Computed values

gallium zinc oxide (amorphous, 1 Ga per 1 Zn), Zn atom (bonded to 4 O; 3.13 Å from the defect) at interstitial H (charge -1; as H on metal; nearest metals Ga at 1.6 Å, Ga at 2.2 Å, Ga at 3.0 Å, Zn at 3.1 Å and Zn at 3.3 Å) | LAK on r2SCAN geometries (remark: such values missed their lab check; a learned potential made the glass; usually not the lowest form at this charge) | ⁶⁷Zn quadrupolar coupling constant C_Q: -12.5 MHz
HfO2 in Pca21, Re on Hf's site, with the pure elements as reservoirs | r2SCAN with HSE06 band edges (remark: not checked against measurements) | formation energy (E<sub>F</sub> = E<sub>g</sub>/2): 8.05 eV | stable charge state q at midgap E<sub>F</sub>: 0.00 e
atomic hydrogen adsorbed on molybdenum (110) with hydrogen preadsorbed at 10.7 atoms/nm², 1.12 nm² cell | RPBE//rev-vdW-DF2 (remark: the same calculation in rev-vdW-DF2 missed its lab check on clean surfaces) | E<sub>form</sub> (ref. H<sub>2</sub>(g)): -0.50 eV | ΔE<sub>ads</sub> relative to the clean surface (positive = weaker adsorption): 0.08 eV
bulk NiCl2 in R-3m, etch reaction NiCl2(s) + 2 HBr(g) → NiBr2(g) + 2 HCl(g) | HSE06-D3(BJ)//r2SCAN+rVV10 (remark: only r2SCAN+rVV10 has a lab check's verdict) | overall reaction energy per removed atom: 2.24 eV
rutile-type TiO<sub>2</sub> with 1 substitutional Al on the Ti sublattice and 1 interstitial H per 8-formula-unit cell, lowest arrangement found, (101) film clamped to the lattice of MoO2, space group P1, the ideal rutile cell's axes, single domain at 0 K and fixed strain | LDA (remark: the same calculation in r2SCAN+rVV10 missed its lab check; for one orientation of the dopants; the cell is polar, so this may be a frozen ferroelectric's response; r2SCAN+rVV10 missed a lab check of how strain shifts anatase's soft mode; undoped rutile TiO2 comes out much too soft) | change in out-of-plane polarization from 0 to 1 MV/cm, for the softer sign of the field: 6.78 μC/cm² | dielectric energy storage density under 1 MV/cm perpendicular to the film for the softer field sign: 3.37 J/cm³
fcc Cu(111)/Ir(111) bimetal junction with fcc Ir, listed from the bottom up, matched at 13:12 surface cells, strained by up to 1.7%, each crystal's close-packed rows turned from the last one's by 16° | r²SCAN (remark: an idealized interface) | interlayer distance between the lower Cu and the upper Ir: 2.14 Å | shortest Cu–Ir distance across the interface between the lower Cu and upper Ir slabs: 2.55 Å
wurtzite GaN in P63mc, Mo on Ga's site, net spin 0 μB at charge +3 and 1 μB at charge +2 | HISS + one-dimensional multiphonon theory with HSE06 coupling (remark: other routes probably dominate; the repulsion is overstated; such values missed their lab check badly, and real capture can be far faster) | hole-capture cross section of the +2 charge state at 300 K, direct multiphonon process: 3.5e-22 cm²
an extra Ru atom in hydrogenated amorphous carbon (a-C:H) with 36% H, Fermi level at mid-gap | r2SCAN+rVV10 on r2SCAN geometries (remark: not checked against measurements; the glass is a bond-switching model) | stable charge state q: 0.00 e
indium gallium oxide (amorphous, 1 In per 2 Ga), Ga atom (bonded to 4 O; 2.94 Å from the defect) at an O vacancy holding one H (charge -1; as H on metal; the missing O was bonded to 4 Ga; nearest metals Ga at 1.7 Å, Ga at 2.0 Å, Ga at 2.2 Å, Ga at 2.2 Å and Ga at 3.3 Å) | HSE06 on r2SCAN geometries (remark: such values missed their lab check; a learned potential made the glass; it may ionize in a larger cell; metals trap two of the electrons, and in HSE06 such forms are almost never as stable as charge +1) | nuclear quadrupole coupling constant C_Q of ⁷¹Ga: 7.6 MHz
Rh(EtCp)(cod) adsorbed on Rh(111), cod: 1,5-cyclooctadiene | detailed balance with unit sticking on optB88-vdW//rev-vdW-DF2 (remark: the same calculation in rev-vdW-DF2 missed its lab check on binding energies) | common logarithm of the desorption rate coefficient k<sub>des</sub> in s⁻¹ at 200 °C: 0.5 | common logarithm of the desorption rate coefficient k<sub>des</sub> in s⁻¹ at 300 °C: 3.5 | common logarithm of the desorption rate coefficient k<sub>des</sub> in s⁻¹ at 400 °C: 5.5
Ca<sub>2</sub>Pd<sub>2</sub>Ag in Immm, r2SCAN structure, axes a < b < c | LAK + Boltzmann transport with a constant mean free path (remark: the same calculation in r2SCAN missed its lab check) | apparent carrier concentration from the magnitude of the mean Hall coefficient at 295 K: 1.97 ×10²² cm⁻³ | Hall mobility μ<sub>H</sub> at 295 K per nanometer of mean free path: 1.84 cm²/(V s)
Ta in Im-3m, (3 3 -2) facet, unreconstructed, vicinal to (110) | LDA on rescaled PBEsol geometries (remark: not checked against measurements) | workfunction: 4.2 eV
alpha-quartz GeO2 in P3121, interstitial H, charge 0, spin 1/2, about C1 symmetry, nucleus: O with 2 Ge at 1.73 to 1.79 Å, 1.79 Å from the atom with the most spin | HSE06 (remark: this charge is never the stable one) | ¹⁷O hyperfine coupling (A<sub>xx</sub> + A<sub>yy</sub> + A<sub>zz</sub>)/3: -121 MHz | uniaxial hyperfine constant b of the oxygen-17 nucleus (A∥ = a + 2b): -6.76 MHz | ¹⁷O quadrupole coupling constant: -8.06 MHz | EFG asymmetry parameter η: 0.43 | Voronoi spin population of the atom: 0.053 electrons | s-orbital spin population in the atom's PAW sphere: 0.013 electrons
BaPd<sub>2</sub>Bi<sub>2</sub> in P2<sub>1</sub>/m, r2SCAN structure, axes b < a < c | r2SCAN + Boltzmann transport with a constant relaxation time (remark: this method missed its lab check on Hall coefficients for a constant mean free path; without dispersion, so weakly bound layers or chains may lie too far apart; so anisotropic that a polycrystal's value can lie far from the mean) | ordinary R<sub>H</sub> at 295 K (low-field limit, directional average, negative if electron-like): 3.53 ×10⁻¹⁰ m³/C
K<sub>2</sub>SnBi in Pbcm, r2SCAN structure, axes c < a < b | PBEsol + Boltzmann transport with a constant mean free path (remark: not checked against measurements; without dispersion, so weakly bound layers or chains may lie too far apart) | transverse orbital magnetoresistance Δρ/ρ at Bλ = 100 T nm (averaged over three axes): 2.4 % | transverse orbital magnetoresistance Δρ/ρ at Bλ = 1000 T nm (averaged over three axes): 69 % | ordinary (orbital) longitudinal magnetoresistance averaged over three axes at a field–mean-free-path product of 100 T nm: 0.66 % | ordinary (orbital) longitudinal magnetoresistance averaged over three axes at a field–mean-free-path product of 1000 T nm: 5.4 %
antipolar orthorhombic (Pbca) HfO2 with Al on 6.25% of the cation sites and compensating vacancies on 1.56% of the O sites, with the dopants filling adjacent cation planes in turn, normal to the polar phase's c axis, stress-free, Hf30Al2O63 cell | PBEsol (remark: not checked against measurements) | shortest pseudocubic lattice parameter: 4.978 Å | intermediate-length cell edge in the pseudocubic setting: 5.032 Å | length of the longest pseudocubic cell edge: 5.189 Å